DFT results

[r²SCAN] Rb4K2OTe2 in I4/mmm: orientationally averaged electronic relative permittivity ε_r,∞ = 3.839, orientationally averaged refractive index in the long-wavelength limit = 1.959
[r²SCAN] silicon mononitride (SiN) in Pnnm: orientationally averaged electronic relative permittivity ε_r,∞ = 4.836, orientationally averaged refractive index in the long-wavelength limit = 2.199 [experimental value: SiN (phase not stated): refractive index 2.2 (at 1550 nm, LPCVD film, nominal composition)]